Simulation summary

Q: What does DFT-r2SCAN give for Sr5Ag2 (No. 15)?
A: The plasma frequency ωp is 2.21 eV, the root-mean-square Fermi velocity is 3.03 ×10⁵ m/s, the ρ0 × λ is 32.6 ×10⁻¹⁶ Ω m², the lowest plasma frequency ωp is 1.98 eV, the maximum Drude plasma frequency is 2.47 eV and the best-axis ρλ is 27.5 ×10⁻¹⁶ Ω m².

Q: What does DFT-r2SCAN give for VCuZn (No. 107)?
A: The plasma frequency ωp is 4.48 eV, the root-mean-square Fermi velocity is 4.91 ×10⁵ m/s, the ρ0 × λ is 12.9 ×10⁻¹⁶ Ω m², the lowest plasma frequency ωp is 3.21 eV, the maximum Drude plasma frequency is 5.00 eV and the best-axis ρλ is 10.5 ×10⁻¹⁶ Ω m².